## BaZnBiH in P3m1, lattice fixed to that of SrZnBiH
optPBE-vdW results
calculated E$_{g}$ (direct): 0.488 eV

## NbMoS$_{4}$ in P2/m
r²SCAN+D3(BJ) results
remark: doubtful: the result may have an error that comes from the set-up or the analysis
reflectance at 589 nm: 25.88 %
real refractive index (589 nm): 1.751
extinction coefficient κ (λ = 589 nm): 1.372